First-principles data

Compound  System  Theory  Remark  Result
Al(N(CH3)2)I adsorbed on Al-terminated D023-ZrAl3(110)  -  r²SCAN+rVV10//rev-vdW-DF2  the same calculation in rev-vdW-DF2 missed its lab check  reaction energy of formation from solid aluminum and the gases CH<sub>4</sub>, NH<sub>3</sub>, HI and H<sub>2</sub> -1.31 eV
cyclo[CH<sub>2</sub>CH<sub>2</sub>CH<sub>2</sub>CH<sub>2</sub>CH] adsorbate on the Si/Ti-terminated (131) surface of C54-phase TiSi<sub>2</sub> (axis setting a < b < c)  -  r²SCAN+rVV10//rev-vdW-DF2  the same calculation in rev-vdW-DF2 missed its lab check  formation energy relative to CH<sub>4</sub>(g) and H<sub>2</sub>(g) 3.47 eV
V_Al near the interfaces of SiO<sub>2</sub> on polar-terminated Al<sub>0.25</sub>Ga<sub>0.75</sub>N  5.9 Å into the Al0.25Ga0.75N from interface 1, the metal face, (0001), of Al0.25Ga0.75N against SiO2, at a site bonded to 4 N, Fermi level at the VBM of Al0.25Ga0.75N, against fcc Al  HISS  one site in one model; not converged with the cell's size; an unsure charge correction; a hybrid's energy for a metal is a doubtful reference; not checked against measurements  ΔH<sub>f</sub> (q = -2) 13.04 eV; ΔH<sub>f</sub> (q = -3) 15.67 eV
CH<sub>2</sub>CH on Al-terminated NiAl(100)  -  r²SCAN+rVV10//rev-vdW-DF2  the same calculation in rev-vdW-DF2 missed its lab check  formation energy relative to CH<sub>4</sub>(g) and H<sub>2</sub>(g) 1.33 eV
interstitial fluorine in amorphous In<sub>2</sub>O<sub>3</sub>  site where it relaxes to a fluoride ion in the -1 charge state, d(F–In) = 2.17, 2.19, 2.59 Å, E<sub>F</sub> = E<sub>C</sub>, μ_F = ½E(F<sub>2</sub>)  DFT-HSE06  a learned potential made the glass; not checked against measurements; one site in one model  charged-state formation energy (q = -1) -2.52 eV
an O vacancy near the interface of amorphous La2O3 on amorphous HfO2  4.1 Å into the amorphous HfO2 from interface 2, at a site bonded to 3 Hf, Fermi level at the VBM of amorphous La2O3, against O2 molecules  DFT-r2SCAN  one site in one model; a nearby site is lower; a lower state of another sort isn't counted; a lower structure may be missing; not checked against measurements  ΔH<sub>f</sub> (q = +2) 2.02 eV
Ga on Hf's site near the interface of amorphous HfO2 on amorphous InGa3Zn2O8  1.7 Å into the amorphous HfO2 from interface 1, at a site bonded to 5 O, Fermi level at the VBM of amorphous InGa3Zn2O8, against α-Ga and hcp Hf  DFT-HSE06  one site in one model; a hybrid's energy for a metal is a doubtful reference; not checked against measurements  ΔH<sub>f</sub> (q = 0) 6.95 eV; ΔH<sub>f</sub> (q = -1) 8.00 eV
O vacancy close to the Si(001)/HfSiO<sub>4</sub> interface  7.4 Å into the amorphous HfSiO4 from interface 2, the lower (001) face of Si against HfSiO4, at a site bonded to 1 Hf + 1 Si, Fermi level at the VBM of Si, against O2 molecules  DFT-r2SCAN  one site in one model; not checked against measurements  ΔH<sub>f</sub> (q = +1) 6.37 eV; ΔH<sub>f</sub> (q = 0) 6.28 eV
Ru(PhEt) adsorbed on Ru(10-15) precovered with 13.3 O per nm²  1.35 nm² cell, PhEt: ethylbenzene  optB88-vdW//rev-vdW-DF2  the same calculation in rev-vdW-DF2 missed its lab check on clean surfaces; the search may have missed a lower arrangement of the layer  formation energy with Ru(s), CH<sub>4</sub>(g) and H<sub>2</sub>(g) as reference states 6.32 eV
interstitial O in amorphous In-Ga-Zn oxide (In:Ga:Zn = 2:1:3)  at a site where it rests at charge 0 as a peroxide ion, with O bonded to Zn at 1.98 Å, Zn at 2.06 Å, Zn at 2.07 Å, and O bonded to Zn at 1.92 Å, In at 2.20 Å, Fermi level at the conduction band minimum, against ½O2  HISS  a learned potential made the glass; not checked against measurements, and a related check on crystals missed; a single hole may be bound too weakly; one site in one model  charged-state formation energy (q = -1) -0.21 eV
CCCHC(CF<sub>2</sub>)O on the Al/Cu-terminated (101) facet of the θ phase of CuAl<sub>2</sub>  -  r²SCAN+rVV10//rev-vdW-DF2  the same calculation in rev-vdW-DF2 missed its lab check  formation energy relative to CH<sub>4</sub>(g), H<sub>2</sub>O(g), HF(g) and H<sub>2</sub>(g) 8.98 eV
CH<sub>2</sub>CHCH<sub>2</sub> adsorbed on Si-terminated MnP-type RhSi(011) (axes b < a < c) precovered with 6.3 Cl per nm²  supercell area of 1.58 nm²  RPBE//rev-vdW-DF2  the same calculation in rev-vdW-DF2 missed its lab check on clean surfaces  formation energy relative to CH<sub>4</sub>(g) and H<sub>2</sub>(g) 4.41 eV; weakening of adsorption relative to the clean surface (positive if weaker) 1.36 eV
CH<sub>2</sub>CHCH<sub>2</sub>* on Al/Ir-terminated IrAl(110) precovered with 3.9 Al*/nm²  supercell area of 1.02 nm²  r²SCAN+rVV10//rev-vdW-DF2  the same calculation in rev-vdW-DF2 missed its lab check on clean surfaces  formation energy relative to CH<sub>4</sub>(g) and H<sub>2</sub>(g) 1.57 eV; weakening of adsorption relative to the clean surface (positive if weaker) -0.53 eV
interstitial fluorine in amorphous gallium zinc oxide (Ga:Zn = 5:1)  site where it relaxes to a fluoride ion in charge state -1, F coordinated to two Ga atoms at 1.94 and 1.95 Å, E<sub>F</sub> at the CBM, relative to ½F<sub>2</sub>  DFT-HSE06  a learned potential made the glass; not checked against measurements; one site in one model  charged-state formation energy (q = -1) -3.47 eV
interstitial O in amorphous In-Ga-Zn oxide (In:Ga:Zn = 1:1:2)  at a site where it rests at charge 0 as a peroxide ion, with O bonded to Zn at 1.97 Å, In at 2.17 Å, and O bonded to Zn at 2.06 Å, Zn at 2.06 Å, Zn at 2.41 Å, Fermi level at the conduction band minimum, against ½O2  DFT-HSE06  a learned potential made the glass; not checked against measurements, and a related check on crystals missed; one site in one model  charged-state formation energy (q = 0) 0.84 eV; charged-state formation energy (q = -2) -0.78 eV
an O vacancy near the interface of SiO2 on Ge(001)  4.0 Å into the amorphous SiO2 from interface 2, at a site bonded to 2 Si, Fermi level at the VBM of Ge, against O2 molecules  DFT-HSE06  one site in one model; not checked against measurements  ΔH<sub>f</sub> (q = 0) 5.26 eV
interstitial H near the interface of SiO2 on the polar faces of 4H-SiC (model 3)  0.1 Å into the amorphous SiO2 from interface 2, the C face, (000-1), of 4H-SiC against SiO2, bonded to 1 C at charge +1, bonded to 1 Si at charge -1, Fermi level at the VBM of 4H-SiC, against H2 molecules  HISS  one site in one model; its depth differs with its charge; not checked against measurements  ΔH<sub>f</sub> (q = -1) 4.19 eV
interstitial O in amorphous In-Ga-Zn-O with an In:Ga:Zn atomic ratio of 1:4:1  site that relaxes to a peroxide ion in charge state 0, with one O bonded to Ga at 1.94 Å and In at 2.22 Å and the second O to two Ga at 1.93 and 2.27 Å, E<sub>F</sub> = E<sub>CBM</sub>, μ referenced to ½O<sub>2</sub>  DD-PBE0  a learned potential made the glass; not checked against measurements, and a related check on crystals missed; a single hole may be bound too weakly; one site in one model; a lower form of another sort isn't counted  charged-state formation energy (q = -1) -0.64 eV
oxygen interstitial near the heterointerface of an amorphous Al<sub>2</sub>O<sub>3</sub> film on amorphous In<sub>3</sub>GaZn<sub>2</sub>O<sub>8</sub>  2.7 Å into the amorphous In3GaZn2O8 from interface 1, bonded to 1 In + 1 O + 1 Zn at charge +1, bonded to 2 Ga + 1 In at charge -2, Fermi level at the VBM of amorphous In3GaZn2O8, against O2 molecules  HISS  one site in one model; not converged with the cell's size; not checked against measurements  ΔH<sub>f</sub> (q = -2) 5.36 eV
SiH<sub>3</sub>SiH<sub>2</sub>* on NiSi<sub>2</sub>(111) (Si-terminated) with 15.6 Ni per nm² pre-adsorbed  supercell area of 1.15 nm²  RPBE//rev-vdW-DF2  the same calculation in rev-vdW-DF2 missed its lab check on clean surfaces  formation energy relative to SiH<sub>4</sub>(g) and H<sub>2</sub>(g) -1.46 eV; weakening of adsorption relative to the clean surface (positive if weaker) -1.31 eV
PH<sub>2</sub> on η2-CuAl(001), Al/Cu termination, axes chosen so that b < c < a  -  r²SCAN+rVV10//rev-vdW-DF2  the same calculation in rev-vdW-DF2 missed its lab check  formation energy relative to PH<sub>3</sub>(g) and H<sub>2</sub>(g) -1.30 eV
Hf on Ga's site near the interface of amorphous HfO2 on amorphous InGaZnO4  6.1 Å into the amorphous InGaZnO4 from interface 1, at a site bonded to 4 O, Fermi level at the VBM of amorphous InGaZnO4, against hcp Hf and α-Ga  HISS  one site in one model; a hybrid's energy for a metal is a doubtful reference; not checked against measurements  ΔH<sub>f</sub> (q = +1) -7.51 eV
NH<sub>2</sub> on O/Ir(111) at an O precoverage of 9.7 atoms/nm²  supercell area of 1.03 nm²  optB88-vdW//rev-vdW-DF2  the same calculation in rev-vdW-DF2 missed its lab check on clean surfaces; the layer rearranges into a higher form than its reference, and a lower one may exist; the search may have missed a lower arrangement of the layer  formation energy relative to NH<sub>3</sub>(g) and H<sub>2</sub>(g) 0.38 eV; weakening of adsorption relative to the clean surface (positive if weaker) 0.86 eV
SiH<sub>2</sub>CH<sub>3</sub> on CO-covered, Si-terminated Mo<sub>3</sub>Si(110) (CO coverage 3.0 nm⁻²)  supercell area of 1.35 nm²  optB88-vdW//rev-vdW-DF2  the same calculation in rev-vdW-DF2 missed its lab check on clean surfaces  formation energy relative to CH<sub>4</sub>(g), SiH<sub>4</sub>(g) and H<sub>2</sub>(g) -0.96 eV; weakening of adsorption relative to the clean surface (positive if weaker) -0.06 eV